Simulation summary

Compound	Space group	Case	Method	Remark	Result
amorphous mixed oxide of indium, gallium and zinc in the atomic proportions 1:2:1	-	O atom (bonded to 3 In and 1 Ga at 1.92 to 2.28 Å), no defects, quench #1	DFT-r2SCAN	such values missed their lab check; a learned potential made the glass	¹⁷O NMR quadrupolar coupling parameter C_Q -2.66 MHz; EFG asymmetry parameter η 0.57
clean Ir(111) surface	-	Ru atom (in C14H17Ru; bonded to 10 C) of the adsorbed product of the step Ru(EtCp)2 → C14H17Ru* + H* (Ru(EtCp)2 dissociates at a C-H bond of an ethyl's CH3), coverage = 0.98/nm2	r2SCAN ΔSCF on r2SCAN+rVV10 geometries	not checked against measurements; the product may have lower forms; a charge-transfer final state, so the main line may lie higher; less sure for a transition metal in a compound	core-level Ru 3d5/2 binding-energy shift (relative to Ru bonded to 10 C in gaseous Ru(EtCp)2, after adding the adsorbate-free surface's work function) 0.25 eV; final-state (screening) part of the Ru 3d5/2 shift (relative to Ru bonded to 10 C in gaseous Ru(EtCp)2, after adding the adsorbate-free surface's work function) -1.83 eV
CH3-Si(111) (every atop Si site bearing one CH3)	-	etch step (*Si)3Si(CH3) + HF(g) → (*Si)2SiF(CH3) + *SiH (HF breaking the Si-Si back bond), computational cell spanning 1.15 nm² in the surface plane	r2SCAN+rVV10	-	Si-F distance at the transition state (a bond that the reaction forms) 2.97 Å; Si-H distance at the transition state (a bond that the reaction forms) 1.62 Å; scissile F–H bond length in the transition structure 1.56 Å; scissile Si–Si bond length in the transition-state geometry 2.85 Å; lower bound on the imaginary frequency of the transition state 513 cm^-1
gas-phase reaction VCl3(NHMe) → VCl3 + NHMe	-	-	a collision-limit estimate on PBE0-D3(BJ)	not checked against measurements	log10 of an upper bound on the high-pressure rate constant in s⁻¹ at 200 °C -10.6; log10 of an upper bound on the high-pressure rate constant in s⁻¹ at 300 °C -5.4; log10 of an upper bound on the high-pressure rate constant in s⁻¹ at 400 °C -1.8
(110) surface of niobium carrying 7.3 F per nm² on the terrace	-	etch step *NbOF2 + *F → NbOF3(g) (the Nb is an adatom, and takes F from the terrace), simulation cell with a 1.23 nm² cross-section parallel to the surface	rev-vdW-DF2//r2SCAN+rVV10	not checked against measurements	energy change on desorption of the gaseous product 2.54 eV; energy to desorb the gaseous product from its lowest-energy adsorbed form found 2.87 eV
amorphous InGaZnO4 of low density (4.75 g/cm³)	-	H atom (neighbours Ga at 1.63 Å (which has 3 O), In at 1.89 Å (4 O); nearest O at 2.72 and 2.76 Å) at an O vacancy holding one H (charge 0; as H on metal; the missing O was bonded to 2 In and 1 Ga; nearest metals Ga at 1.7 Å, In at 1.9 Å, Ga at 3.3 Å, In at 3.4 Å and Zn at 3.7 Å)	DFT-r2SCAN	not checked against measurements; a learned potential made the glass; this form is never the stable one in HSE06	¹H isotropic hyperfine coupling constant 8.5 MHz; smallest-magnitude principal value of the ¹H hyperfine tensor 7.5 MHz; A_mid(¹H) (hyperfine principal value of intermediate magnitude) 8.0 MHz; principal ¹H hyperfine coupling constant of greatest magnitude 9.9 MHz
beta-Si3N4	P63/m	P on N's site, charge 0, on the N site with 3 Si at 1.73 to 1.74 Å, atom: P with 3 Si at 2.09 to 2.10 Å, part of the defect	r2SCAN ΔSCF	such values missed their lab check, which had only other elements	P 2p XPS chemical shift vs. P on the Si site (q = +1) -6.37 eV; initial-state P 2p binding-energy shift with respect to the P_Si defect with charge +1 -5.98 eV; P 2p XPS shift due to final-state effects (referenced to phosphorus substituting for silicon in the +1 charge state) -0.39 eV
the reactant complex of the gas-phase abstraction AlH(CH3)2 + Cl → AlH(CH2)(CH3) + HCl	-	doublet	r2SCAN-D4//ωB97X-D3(BJ)	not checked against measurements	enthalpy change from the free reactants at 298 K -218.1 kJ mol⁻¹